Task: estimate the DFT (PBEsol) result for the (001) surface of wolframite-type iron tungstate (d$_{slab}$ = 7.4 Å).
Answer: mean density of states in a window of roughly ±0.2 eV centred on E$_F$ 0.309 states/eV per atom, spin polarisation of the electronic states near the Fermi level -100 % and largest local magnetic moment (spin contribution) 3.392 μB

Task: estimate the mBEEF result for a free-standing 2D crystal of RhSb$_3$S$_8$ [R$\bar{3}$m, No. 166] (1 ML).
Answer: mean density of states in a window of roughly ±0.2 eV centred on E$_F$ 0.498 states/eV per atom

Q: What does r2SCAN meta-GGA give for the (11-20) surface of CaPtAs [P-6m2] (10.5 Å film)?
A: The mean density of states in a window of roughly ±0.2 eV centred on E$_F$ is 0.361 states/eV per atom.

Q: What does DFT-LDA give for Mn$_2$Ge [I4/mmm, No. 139]?
A: The mean density of states in a window of roughly ±0.2 eV centred on E$_F$ is 1.046 states/eV per atom, the spin polarisation of the electronic states near the Fermi level is -36.59 % and the largest local magnetic moment (spin contribution) is 3.670 μB.